Computed values

ωB97M-V/SMD//B3LYP-D4 gives the rupture of the Si–N linkage of Si(NH₂)(OH)₂-N(SiH₃)₂, a molecular model of silicon nitride, by F⁻ together with NH₄⁺ in aqueous medium (3 further explicit waters, etchant at 1 mol/L, its parts already together, associative path) (remark: this method missed its lab check) a ΔG(INT3, adduct) vs. separated reactants at 25 °C of 14.2 kJ/mol, a ΔG(TS4) vs. separated reactants (Si–N cleavage, 25 °C) of 28.0 kJ/mol and a Gibbs energy ΔG of the post-reactive complex relative to the reactants at infinite separation (25 °C) of -38.3 kJ/mol.